Computed values

Task: estimate the rev-vdW-DF2 result for SbTe (space group P-3m1).
Answer: formation energy -0.10 eV per atom

Q: What does an optimally tuned hybrid (PBE-based, with a spin-orbit correction) give for cubic Zn₃BeSe₄ (space group No. 215)?
A: The calculated excess of the least direct gap over the band gap, by the optimally tuned hybrid is 0.00 eV.